First-principles data

Within DFT-PBE, Au1 Ba1 Si1 (P-6m2) is found to have a magnetic moment per atom of 0.00 Bohr magnetons per atom.
Ag1 Ge2 Sb1 Te4 (Cmmm) was studied in r2SCAN+rVV10, where its D_calc equals 6.80 g/cm³, its E_coh equals 3.07 eV/atom and its electronic DOS g(EF) equals 0.05 per eV per atom.
C1 Os1 Tc2 (P-6m2) was studied in DFT (r2SCAN), where its V/N equals 12.0 Å³/atom.
Within r2SCAN+rVV10, LiBiSe2 (Fdd2) is found to have a V/N of 24.1 Å³/atom.
cubic HgF2 was studied in r2SCAN+rVV10, where its magnetic moment per atom equals 0.00 Bohr magnetons per atom.
Within r2SCAN+rVV10, 2H-NbSe2 is found to have a flat-surface absorptance averaged over the solar spectrum of 66 %, a −Re(ε)/Im(ε) at a wavelength of 633 nm of 0.00 and a R(633 nm) of 32 %.
Within DFT (r2SCAN), Fe4 Si1 Ti3 (P4/mmm) is found to have a V/N of 12.0 Å³/atom.
Ti2MoSn (Cmcm) was studied in PBEsol, fully quasi-harmonic, where its full-QHA αV/3 at 300 K (PBEsol) equals 8.5 ppm/°C.